{"formula": "tetragonal CuSnO₂", "sg": "P4mm, no. 99", "case": "2D form, 2 layers", "xc": "PBE+D3(BJ)", "cleavage energy [J m-2]": 0.38}
{"formula": "monoclinic Sn₂SSe₃", "sg": "Cm, no. 8", "case": "2D form, 1 layer", "xc": "PBE+D3(BJ)", "cleavage energy [J m-2]": 0.35}
{"formula": "rhombohedral antimony triselenide", "case": "2D form, 2 layers", "xc": "PBE+D4", "cleavage energy [J m-2]": 0.40}
{"formula": "1T-platinum diselenide", "sg": "P-3m1, no. 164", "case": "2D form, 1 layer", "xc": "PBE+D3(BJ)", "cleavage energy [J m-2]": 0.66}